Simulation summary

[RPBE] the fcc Ir(111) / MnP-type NiSi(010) junction, listed from the bottom up, matched at 13:3 surface cells, strained by up to 2.6%, each crystal's close-packed rows turned from the last one's by 3° (remark: the same calculation in r2SCAN missed its lab check; an idealized interface): adhesion work of NiSi atop Ir = 3.49 J m⁻²
[ωB97M-V/SMD//B3LYP-D4 with no outer waters and a literature proton hydration energy] aqueous equilibrium C6H21N4³⁺ ⇌ C6H20N4²⁺ + H⁺, ligand, in any protonation state: triethylenetetramine (remark: this method missed its lab check; the method's mean absolute error on like measurements is 3.0 log units): pKa value at 25 °C = 2.8, standard Gibbs free energy of reaction at 25 °C = 15.9 kJ mol⁻¹
[HSE06 on r²SCAN geometries] amorphous mixed oxide of indium, gallium and zinc in the atomic proportions 1:1:4, In atom (bonded to 5 O; 3.77 Å from the defect) at an O vacancy (charge +2; the missing O was bonded to 1 In, 1 Ga and 1 Zn; nearest metals Ga at 1.9 Å, In at 2.1 Å, Zn at 2.3 Å, Zn at 3.2 Å and Zn at 3.3 Å) (remark: such values missed their lab check, which had only other elements; a learned potential made the glass; includes a lasting rearrangement of the glass): ¹¹⁵In NQCC (C_Q) = 211 MHz
[DFT (r2SCAN)] α-quartz SiO2 (P3221), vacancy of Si next to interstitial H, charge -3 (remark: such values missed their lab check; an unsure alignment): initial-state O 1s core-level shift ΔEB with respect to the perfect crystal for the atom at 0.8 Å from the defect centre = -2.41 eV, initial-state O 1s core-level shift ΔEB with respect to the perfect crystal for the atom at 2.1 Å from the defect centre = -2.38 eV, initial-state O 1s core-level shift ΔEB with respect to the perfect crystal for the atom at 2.5 Å from the defect centre = -3.63 eV, initial-state O 1s core-level shift ΔEB with respect to the perfect crystal for the atom at 2.7 Å from the defect centre = -4.77 eV, initial-state O 1s BE shift vs. pristine bulk (one atom at 2.9 Å from the defect center, lower-valued of 2 distinct environments there) = -2.16 eV, O 1s BE(defective) − BE(pristine), initial state only, single atom, higher-valued of 2 kinds of site at 2.9 Å from the defect centre = -2.08 eV
[r²SCAN on PBEsol geometries] W5Si3 (I4/mcm), random distribution of tungsten vacancies, 6.2 per 100 lattice sites, or 10% of the W sites: rough proportion of the projected density of states (PDOS) at the Fermi energy due to silicon = 4 %, rough proportion of the projected density of states (PDOS) at the Fermi energy due to tungsten = 96 %
[DFT (r2SCAN)] CaNi2Ge2 (I4/mmm) (remark: not checked against measurements): specific Sharvin conductance, (001) plane = 0.632 ×10¹⁵ S/m², specific Sharvin conductance, (100) plane = 0.799 ×10¹⁵ S/m², specific Sharvin conductance, (110) plane = 0.775 ×10¹⁵ S/m², specific Sharvin conductance, (101) plane = 0.801 ×10¹⁵ S/m², specific Sharvin conductance, (111) plane = 0.785 ×10¹⁵ S/m², orientation-averaged ballistic conductance per unit area = 0.766 ×10¹⁵ S/m²
[DFT (r2SCAN)] alpha-Al2O3 (R-3c), Ir on the Al site, net spin 1 μB at charge -3 and 0 μB at charge -4 (remark: one charge is never the lowest (negative U); an unsure charge correction): ΔQ in the one-dimensional configuration coordinate diagram (-3/-4) = 8.47 amu^½ Å, maximum displacement of any atom between the q = -3 and q = -4 geometries = 0.97 Å
[transition-state theory on optB88-vdW//r²SCAN+rVV10] bare Mo(110), bis(acetylacetonato)dioxomolybdenum adsorbed on a full inhibitor layer of butanethiol (bound by BuSH → C4H9S* + ½ H2; 5.9 per nm²), 1.54 nm² cell (remark: not checked against measurements; with estimated vibrations): activation energy of non-dissociative desorption at 250 °C (Arrhenius) = 0.83 eV, log10(k_des/s⁻¹) for molecular desorption at 150 °C = 8.7, log10(k_des/s⁻¹) for molecular desorption at 250 °C = 10.6, log10(k_des/s⁻¹) for molecular desorption at 350 °C = 11.8
[r²SCAN+rVV10] Rh(111) slab, initially bare, with H surface coverage of 8.0 atoms per square nanometre, 0.75 nm² cell (remark: from a provisional projection; its electronic state is in doubt; r2SCAN+rVV10's magnetism here may be an artefact): mean hydrogen–rhodium ICOHP for added hydrogen bound to 3 rhodium atoms in a face-centered cubic hollow site = -1.64 eV, average H-Rh bond order (ICOBI) for added H at an fcc hollow site bonded to 3 Rh = 0.24
[DFT (r2SCAN)] wurtzite GaN with Ca on 8.33% of the cation sites and Si on 8.33% of the cation sites, stress-free, one quasi-random Ga40Ca4Si4N48 cell (remark: not checked against measurements): unit-cell edge length a = 3.208 Å, lattice constant c = 5.222 Å
[r²SCAN-D4//ωB97X-D3(BJ)] the gas-phase reaction Al(CH3)3 + cyclo[CH2SiH2CH2SiH2] → Al(CH2SiH2CH2SiH2CH3)(CH3)2, second reactant: a molecular model of a carbosilane ring of two Si; surface modeled: a low-k organosilicate (remark: not checked against measurements): activation enthalpy at 298 K relative to the separated reactants on the singlet surface = 77.9 kJ mol⁻¹
[B2GP-PLYP-D3(BJ)//ωB97X-D3(BJ)] gas-phase dissociative ionization e⁻ + ZrCl3(OEt) → ZrCl3⁺ + OEt + 2 e⁻ (remark: not checked against measurements; a structure keeps a stray imaginary mode): thermodynamic threshold (T = 0 K) = 12.96 eV
[r²SCAN+rVV10] Ge_P point defect in unsupported 1L black phosphorus (remark: depends on the cell's size; such values missed their lab check): charge-state transition level (1+/0) referenced to the VBM = -0.26 eV, charge-state transition level (1+/0) under the CBM = 1.29 eV, (+1/0) charge transition level relative to the vacuum level = -5.45 eV
[DFT (r2SCAN)] Tl solute atom in the Σ9 (221)/[1-10] symmetric tilt GB of face-centred cubic Au, most stable site, one solute atom per 0.77 nm²: r_min(Tl–Au) measured from the solute = 2.75 Å, Bader charge of the Tl solute = 0.56 e, Voronoi volume VV of solute Tl = 20.6 Å^3
[transition-state theory with Eckart tunneling on PBE0-D3(BJ)//ωB97X-D3(BJ)] gas-phase reaction Si(CH3)2(N(CH3)2)2 + Si(OH)(CH3)(OSiH3)2 → Si(CH3)(OSiH3)2(OSi(CH3)2(N(CH3)2)) + HN(CH3)2, second reactant: a molecular model of a silanol beside a methyl; surface modeled: a low-k organosilicate (remark: not checked against measurements; part of the path wasn't followed, so the barrier may be higher): log10 of the high-pressure-limit rate constant (cm³ molecule⁻¹ s⁻¹) at 100 °C = -22.4, log10 of the high-pressure-limit rate constant (cm³ molecule⁻¹ s⁻¹) at 200 °C = -21.5, log10 of the high-pressure-limit rate constant (cm³ molecule⁻¹ s⁻¹) at 300 °C = -20.8, log10 of the high-pressure-limit rate constant (cm³ molecule⁻¹ s⁻¹) at 400 °C = -20.4
[DFT (r2SCAN)] β-Si3N4, Pb on the Si site, net spin 0 μB at charge 0 and 1 μB at charge -1 (remark: one charge is never the lowest (negative U); such values missed their lab check): free-to-bound emission linewidth at 0 K (electron capture in charge state 0) = 0.56 eV, FWHM at 0 K of the luminescence from hole capture by a centre of charge -1 = 0.57 eV